Computed values

With r2SCAN+U, we obtain for NbV9O10 (I41/a) a highest magnetic moment on any atom of 2.16 μB and a net magnetization of 0.00 T.
Calculations on Mg2 Rh1 Te3 (P6_3/mmc) with r2SCAN yield a highest magnetic moment on any atom of 0.58 μB, a net magnetization of 0.08 T, an absolute value of the spin polarization at E_F of 80 % and a FM stabilisation energy against the most favourable competing order of 5 meV per magnetic atom.